DFT results

Q: What does DFT (r2SCAN) give for Mn diffusion along the coincidence interface of Cu(111) with bcc Ta(110) (near-coincidence match 14:10, rotated through 10.2°, Ta layer strained in plane by 3.1% and -2.7%) (remark: this method missed its lab check; an idealized interface)?
A: The energy difference between substitutional Mn and the most stable state of Mn there is 0.00 eV, the ΔE(Mn_Cu–V_Cu) vs. the lowest-energy Mn configuration there is 0.46 eV and the energy of the Mn interstitial/interstitialcy relative to the lowest-energy Mn configuration there is 1.83 eV.